Computed values

According to r2SCAN+SOC, orthorhombic ZnSiAsP (I2_12_12_1, orthorhombic) has an atomic volume of 20.1 Å³/atom.
According to GFN1-xTB (tight binding), orthorhombic Ga3AlPAs3 (Pmm2, orthorhombic) has an atomic volume of 23.1 Å³/atom.